RbY(SO4)2 in P2/c by r2SCAN shifted to the HSE06 gap -> refractive index at long wavelengths 1.61, electronic permittivity 2.59, refractive index at 589 nm 1.62, birefringence at long wavelengths 0.042, birefringence at 589 nm 0.044, Abbe number 77
CoMoO₄Cl in P4/nmm by r2SCAN+U+rVV10 shifted to the HSE06 gap -> onset of direct absorption at 1 per μm 2.97 eV, calculated onset above band gap 0.13 eV, onset of direct absorption at 10 per μm 3.26 eV, direct absorption at 589 nm 0.00 per μm, efficiency of an ideal solar cell 0.5 μm thick by direct absorption 4.9 %
SrNi₄Ge₆ in I4̄2m by r2SCAN meta-GGA -> mean interband ε2 from 800 to 2500 nm 36
Nb₂PtGa in P4/mmm by r2SCAN meta-GGA -> interband ε2 (3 eV) 10, interband ε2 (5 eV) 9.4
Zr5ZnSb9 in P4/n by r2SCAN meta-GGA -> mean Bader basin volume (Zr) 15.8 Å³, mean Bader basin volume (Zn) 16.8 Å³, mean Bader basin volume (Sb) 28.5 Å³
Al₂TiI₆Br₂ in C2/m by r2SCAN+U+rVV10 -> sizes of spin moments (with spin-orbit coupling, Ti) 1.64 μB
RbSiH5 in Ima2 by r2SCAN meta-GGA -> field gradient Vzz (Rb) 4.48 ×10²¹ V/m², field gradient's asymmetry (Rb) 0.23, quadrupole coupling size (Rb) 14.5 MHz, highest NQR line (Rb) 7.29 MHz, field gradient Vzz (Si) -1.92 ×10²¹ V/m², field gradient's asymmetry (Si) 0.78
Y₃Pt₂Sn₃ in Cmcm by r2SCAN meta-GGA -> mean Bader basin volume (Y) 16.6 Å³, mean Bader basin volume (Pt) 28.4 Å³, mean Bader basin volume (Sn) 26.8 Å³
Zn8Se7S in F-43m by r2SCAN shifted to the HSE06 gap -> refractive index at long wavelengths 2.44, electronic permittivity 5.96, refractive index at 589 nm 2.60, onset of direct absorption at 1 per μm 2.50 eV, calculated onset above band gap 0.02 eV, onset of direct absorption at 10 per μm 3.79 eV
BaRh₃Cu₂ in P6/mmm by r2SCAN meta-GGA -> nearest neighbours (Rh–Cu) 2.57 Å, nearest neighbours (Ba–Cu) 3.13 Å
Rb₃InPu₃S₈ in R3̄m by r2SCAN+rVV10 -> magnetisation 0.38 T, spin polarisation at Fermi level 100 %
HoNi₄B in P6/mmm by r2SCAN meta-GGA -> states at the Fermi level per eV per atom of its element (Ho 5d) 0.27, states at the Fermi level per eV per atom of its element (Ni 3d) 0.34, states at the Fermi level per eV per atom of its element (B 2p) 0.23
KAgFeBr₅ in C2/c by r2SCAN+U+rVV10 -> hole mass (at 3° from c) 1.1 m_e, hole mass (along b) 7.0 m_e, hole mass (at 3° from the normal to the bc plane) 9.6 m_e
KCdMnCl6 in C2/c by r2SCAN+U+rVV10 -> electron density of states mass 8.5 m_e, effective density of conduction states at 300 K 6.2e+20 per cm³, distance to the next conduction band of its spin 0.00 eV, distance to the conduction bottom of the other spin 2.55 eV, hole mass 7.7 m_e, hole density of states mass 4.7 m_e
C13H9AlBCl6N in P-1 by r2SCAN+rVV10 shifted to the HSE06 gap -> refractive index at 589 nm (at 50° from b) 1.63, refractive index at 589 nm (at 35° from c) 1.98, refractive index at 589 nm (at 37° from a) 2.23
Zr₄Pt in I4/m by r2SCAN meta-GGA -> mean Bader basin volume (Zr) 19.5 Å³, mean Bader basin volume (Pt) 27.2 Å³
MgRu₂Si₂ in I4/mmm by r2SCAN meta-GGA -> interband ε2 (0.5 eV) 9.5, interband ε2 (0.75 eV) 11, interband ε2 (1 eV) 15, interband ε2 (1.25 eV) 27, interband ε2 (1.5 eV) 34, interband ε2 (2 eV) 21
MgPd₅Pt₂ in Pbam by r2SCAN meta-GGA -> formation energy -0.29 eV/atom
Cs3Cu2I5 in Pnma by r2SCAN+rVV10 shifted to the HSE06 gap -> refractive index at 589 nm (along a) 1.92, refractive index at 589 nm (along b) 1.96, refractive index at 589 nm (along c) 1.96
RbSnICl₂ in P2₁/m by r2SCAN+rVV10 -> mean Bader charge (Rb) 0.86 e, mean Bader charge (Sn) 1.12 e, mean Bader charge (I) -0.60 e, mean Bader charge (Cl) -0.69 e
Sc3Pd2Si4 in C2/m by r2SCAN meta-GGA -> mean Bader basin volume (Sc) 11.2 Å³, mean Bader basin volume (Pd) 20.3 Å³, mean Bader basin volume (Si) 19.2 Å³
CsRbHfO₃ in C2/c by r2SCAN meta-GGA -> electrons per atom (filled shells, O 2p) 5.1, band centre from the valence band top (filled shells, O 2p) -1.28 eV
CsCuIn₂Br₈ in R3̄ by r2SCAN+rVV10 -> mean Bader basin volume (Cs) 39.5 Å³, mean Bader basin volume (Cu) 13.1 Å³, mean Bader basin volume (In) 19.1 Å³, mean Bader basin volume (Br) 36.0 Å³
Zr₂NiAs in P2₁/m by r2SCAN meta-GGA -> quadrupole coupling size (As) 12.8 MHz, highest NQR line (As) 7.25 MHz